r2SCAN+rVV10//rev-vdW-DF2 predicts that a (1 1 0) slab of cubic Mo3Al intermetallic (Pm-3n) (outer planes as cut: Mo2/Mo2/Al2/Mo2 at depths of 0.0/0.9/1.8/2.6 Å) (remark: not checked against measurements) has a surface energy γ (at mid-range chemical potentials) of 3.97 J/m².
optB88-vdW//rev-vdW-DF2 predicts that a (1 0 0) slab of tetragonal CuAl2 intermetallic (I4/mcm) (outer planes as cut: Al2/Cu2/Al2/Al2 at depths of 0.0/1.0/1.9/3.0 Å, axes: 6.0 × 6.0 × 4.9 Å) (remark: not checked against measurements) has a surface energy γ of 1.34 J/m².
one-shot HSE06 on r2SCAN+rVV10 orbitals and geometries predicts that a slab model of the monoclinic ZrO2 (-111) surface (P21/c, free-standing, 5 cation layers) (at +3% biaxial strain, bare) (remark: not checked against measurements) has a surface energy γ (mean of both faces, relative to the equally strained crystal) of 1.18 J/m², an energy relative to the unstrained bulk monoclinic (P21/c) phase of 415.9 meV per cation and a ΔE_bulk of the parent crystal at the same strain vs. the strain-free m-phase (P21/c) of 70.1 meV per cation.
one-shot HSE06 on r2SCAN+rVV10 orbitals and geometries gives a freestanding (10-10)-oriented film of wurtzite ZnO (P63mc, 6 cation layers thick) (bare) (remark: not checked against measurements) a surface energy γ (mean of both faces) of 1.01 J/m² and an energy above the bulk wurtzite phase (P63mc) of 176.3 meV per cation.